* a-SiO2 with an OH site density of 4.1 sites/nm², RuO4 adsorbed on a full inhibitor layer of butyl(dimethylamino)dimethylsilane (bound by SiMe2(nBu)(NMe2) + H* → SiC6H15* + C2H7N; 2.1 per nm²), less one molecule per cell,, lateral cell area: 1.45 nm²: optB88-vdW//r2SCAN+rVV10 (remark: not checked against measurements; one patch of a glass that a learned potential made; the slab has a lower form) molecular adsorption energy (negative if bound) -0.58 eV
* bilayer ZrSe2 in antiparallel alignment as it slides from the AbC AcB to the AbC BaC configuration, bottom-up stacking notation, uppercase anions: LDA (remark: the same calculation in r2SCAN+rVV10 missed its lab check; rough, as the gap is nearly or fully closed) width of a shear domain wall (Frenkel-Kontorova model) 4.50 nm